formula, space group, theory, off-diagonal share of the lattice thermal conductivity at room temperature from r2SCAN Boltzmann transport [%], "ratio of κ_L in the most conductive direction to that in the least conductive at room temperature (Boltzmann transport, r²SCAN)", "lowest directional κ_L at room temperature (r2SCAN, phonon BTE) [W/m·K]", mean phonon Γ/ω at room temperature (r2SCAN BTE) [%], orientation-averaged phonon thermal conductivity at room temperature from r²SCAN Boltzmann transport calculations [W/m·K]
Ca6ZrO8, #225, Boltzmann equation in r²SCAN, 5.56, 1.00, 7.47, 1.94, 7.47